Compound	Case	Method	Remark	Sn 3d5/2 CLS relative to Sn with 4 N neighbors in gaseous Sn(N(CH3)2)4 [eV]
hydroxylated rutile SnO$_{2}$(110) with 4.7 terminal and 4.7 bridging OH per nm²	Sn atom (in C2H8NOSn; bonded to O and N, and to 3 O of the surface) of the adsorbed product of the step (O)2Sn(NMe2)2* + H2O → (O)2Sn(NMe2)(OH)* + HNMe2 (earlier: Sn(NMe2)4 binds at O-H and loses NMe2 as HNMe2, then the grafted group loses NMe2 as HNMe2 to another O-H), adsorption density 0.78 nm⁻²	HSE06 ΔSCF on r²SCAN+rVV10 geometries	not checked against measurements; one NMe2 had taken a further hydrogen beforehand, which the equation doesn't show; the product may have lower forms	1.14